DFT results

compound; symmetry; functional; result; expt.
palladium vanadium oxide (Pd4V2O9); P-3c1, trigonal; r²SCAN+U; "density 6.66 g/cm³; energy above competing phases 252 meV/atom; states at Fermi level 0.37 per eV per atom"; -
La2SbO; P4/nmm, tetragonal; r²SCAN+rVV10; "density 6.71 g/cm³; energy above competing phases 8 meV/atom; cohesive energy 5.87 eV/atom; states at Fermi level 0.53 per eV per atom"; -
intermetallic RuBe2; P63/mmc, hexagonal; DFT-r2SCAN; "density 6.97 g/cm³; energy above competing phases 91 meV/atom; cohesive energy 4.97 eV/atom; states at Fermi level 0.61 per eV per atom"; -
CuAlP2S6; R3, rhombohedral; r²SCAN+rVV10; "density 2.90 g/cm³; energy above competing phases 3 meV/atom; cohesive energy 3.89 eV/atom"; -
Ni7SbAs2; I4/mmm; DFT-r2SCAN; "density 8.75 g/cm³; energy above competing phases 20 meV/atom; cohesive energy 4.27 eV/atom; states at Fermi level 0.66 per eV per atom"; -
scandium vanadium oxide (Sc3VO6); Ibca, orthorhombic; r²SCAN+U; "density 4.06 g/cm³; energy above competing phases 11 meV/atom"; -
strontium gallium nitride (Sr3Ga3N5); C2/c, monoclinic; DFT-r2SCAN; "density 5.23 g/cm³; energy above competing phases 23 meV/atom; cohesive energy 4.19 eV/atom"; Sr3Ga3N5 (triclinic, P-1): density = 5.322 g/cm³ (calculated from X-ray cell)
actinium bismuth telluride (Ac3Bi2Te); Immm, orthorhombic; r²SCAN+rVV10; "density 8.61 g/cm³; energy above competing phases -3 meV/atom; cohesive energy 4.65 eV/atom; states at Fermi level 0.33 per eV per atom"; -
indium selenide (In3Se4); R-3m, rhombohedral; DFT-r2SCAN; "density 6.00 g/cm³; energy above competing phases 37 meV/atom; cohesive energy 3.12 eV/atom; states at Fermi level 0.14 per eV per atom"; -
intermetallic Hf2NbMn3; Amm2, orthorhombic; DFT-r2SCAN; "density 10.09 g/cm³; energy above competing phases 45 meV/atom; cohesive energy 4.92 eV/atom; states at Fermi level 0.87 per eV per atom"; -
RaSb2O6; Cmcm; DFT-r2SCAN; "density 7.57 g/cm³; energy above competing phases 51 meV/atom; cohesive energy 4.62 eV/atom"; -
L21 Au2TiIn; -; DFT-r2SCAN; "density 12.78 g/cm³; energy above competing phases 79 meV/atom; cohesive energy 3.82 eV/atom; states at Fermi level 0.38 per eV per atom"; -
calcium gallium sulfide (CaGa2S4); Cccm, orthorhombic; DFT-r2SCAN; "density 3.29 g/cm³; energy above competing phases 18 meV/atom; cohesive energy 4.10 eV/atom"; -
rubidium indium oxide (RbInO2); R-3m, rhombohedral; DFT-r2SCAN; "density 6.22 g/cm³; energy above competing phases -53 meV/atom; cohesive energy 3.94 eV/atom"; -
intermetallic DyMn6Sn6; P6/mmm, hexagonal; DFT-r2SCAN; "density 7.97 g/cm³; energy above competing phases 4 meV/atom; states at Fermi level 0.53 per eV per atom"; -
Ga5As3Te2Se; Pmm2, orthorhombic; r²SCAN+rVV10; "density 5.41 g/cm³; cohesive energy 3.36 eV/atom"; -
ε-Fe2N-type W2C; -; DFT-PBEsol; "density 17.05 g/cm³; energy above competing phases 83 meV/atom; states at Fermi level 0.56 per eV per atom"; W2C (hexagonal): density = 17.15 g/cm³ (X-ray)
La4SbTe7; P-4m2, tetragonal; DFT-PBEsol; "density 7.13 g/cm³; energy above competing phases -6 meV/atom; states at Fermi level 0.18 per eV per atom"; -
silver copper selenide (AgCuSe3); C2/c, monoclinic; DFT-r2SCAN; "density 5.99 g/cm³; energy above competing phases 112 meV/atom; cohesive energy 2.89 eV/atom; states at Fermi level 0.39 per eV per atom"; -
intermetallic Sr2Mg2Cd15; R-3m, rhombohedral; DFT-r2SCAN; "density 7.12 g/cm³; energy above competing phases 9 meV/atom; cohesive energy 1.41 eV/atom; states at Fermi level 0.38 per eV per atom"; -
CaGaO(BO3); Ccc2; DFT-r2SCAN; "density 3.26 g/cm³; energy above competing phases 10 meV/atom; cohesive energy 5.92 eV/atom"; -
strontium bismuth oxide (Sr4Bi2O); I4mm, tetragonal; DFT-r2SCAN; "density 5.86 g/cm³; energy above competing phases -66 meV/atom; cohesive energy 3.80 eV/atom"; -
Sc2GeTe4; R-3m, rhombohedral; r²SCAN+rVV10; "density 5.49 g/cm³; energy above competing phases 76 meV/atom; cohesive energy 4.19 eV/atom"; -
titanium zinc germanide (Ti2ZnGe3); Amm2, orthorhombic; DFT-r2SCAN; "density 6.69 g/cm³; energy above competing phases 46 meV/atom; cohesive energy 4.14 eV/atom; states at Fermi level 0.47 per eV per atom"; -
Sc2Se3; Fddd; DFT-r2SCAN; "density 4.48 g/cm³; energy above competing phases -100 meV/atom; cohesive energy 5.10 eV/atom"; density = 4.55 g/cm³ (Sc2S3 type, orthorhombic, 298 K), cohesive energy = 4.91 eV per atom (heats of formation)
intermetallic TiTa; P21/m, monoclinic; DFT-r2SCAN; "density 10.78 g/cm³; energy above competing phases 57 meV/atom; cohesive energy 6.27 eV/atom; states at Fermi level 1.10 per eV per atom"; -
Si2Se; P21212, orthorhombic; r²SCAN+rVV10; "density 3.39 g/cm³; energy above competing phases 157 meV/atom; cohesive energy 4.21 eV/atom"; -
sodium rhodium arsenide (NaRh6As4); P-6m2, hexagonal; DFT-r2SCAN; "density 9.28 g/cm³; energy above competing phases -8 meV/atom; cohesive energy 4.68 eV/atom; states at Fermi level 0.43 per eV per atom"; -
magnesium indium selenide (Mg3In2Se6); R-3m, rhombohedral; r²SCAN+rVV10; "density 4.77 g/cm³; energy above competing phases 14 meV/atom; cohesive energy 3.56 eV/atom"; -
SnSb2Te4; R-3m, rhombohedral; rev-vdW-DF2; "density 6.35 g/cm³; energy above competing phases 1 meV/atom"; density = 6.493 g/cm³ (trigonal, calculated from lattice parameters)
intermetallic Mo3Ni; Pm-3n, cubic; DFT-r2SCAN; "density 10.05 g/cm³; energy above competing phases 83 meV/atom; cohesive energy 5.32 eV/atom; states at Fermi level 1.05 per eV per atom"; -
V3Si2O8; Cmce, orthorhombic; DFT-r2SCAN; "density 4.30 g/cm³; energy above competing phases 15 meV/atom; cohesive energy 6.30 eV/atom"; -